Task: estimate the rev-vdW-DF2//r²SCAN+rVV10 result for the reaction 1/2 O2(g) → O(surface) on iridium (100) surface, bare before adsorption, with 20.4 × 10¹⁴ O atoms/cm² adsorbed (1.18 nm² cell) (remark: r2SCAN+rVV10 missed its lab check; a rebuilt layer, which a real surface needn't reach; r2SCAN+rVV10's magnetism here may be an artefact; this coverage is unstable against its neighbours, or a lower structure was missed).
Answer: mean energy change of the reaction on going from zero to this coverage -1.34 eV and avg. reaction energy, initial coverage 13.6 nm⁻², final coverage as stated -0.57 eV

Task: estimate the rev-vdW-DF2//r²SCAN+rVV10 result for the reaction F(g) → F(surface) on F/Si(111), coverage 5.2 F nm⁻², adsorbed on the clean 2×2 adatom/rest-atom reconstruction (1.53 nm² cell) (remark: r2SCAN+rVV10 missed its lab check on metals; a rebuilt layer, which a real surface needn't reach).
Answer: mean energy change of the reaction on going from zero to this coverage -5.70 eV